{"compound": "CsCuSnS3", "space_group": "P2_1/m, no. 11", "method": "r2SCAN+rVV10", "formation energy [eV atom⁻¹]": -0.7}
{"compound": "RbY7Te20", "space_group": "Cmcm", "method": "PBEsol", "formation energy [eV atom⁻¹]": -1.0}
{"compound": "SrO (strontium monoxide)", "space_group": "P6_3/mmc, no. 194", "method": "r²SCAN", "formation energy [eV atom⁻¹]": -2.8, "measured": "SrO (Fm-3m): formation enthalpy -590.4 kJ/mol (298 K)"}
{"compound": "Y3ZrN4", "space_group": "Pm-3m, no. 221", "method": "r²SCAN", "formation energy [eV atom⁻¹]": -1.9}
{"compound": "ScZr2HgB5", "space_group": "P-3m1, no. 164", "method": "r²SCAN", "formation energy [eV atom⁻¹]": -0.9}
{"compound": "NaLiTi7C6N2", "space_group": "P3m1", "system": "no spin", "method": "r²SCAN", "formation energy [eV atom⁻¹]": -1.0}
{"compound": "CaSiN2", "space_group": "Pbca", "method": "r²SCAN", "formation energy [eV atom⁻¹]": -1.4}
{"compound": "Lu2O2Se (lutetium oxyselenide)", "space_group": "P6_3/mmc, no. 194", "method": "r2SCAN+rVV10", "formation energy [eV atom⁻¹]": -3.4}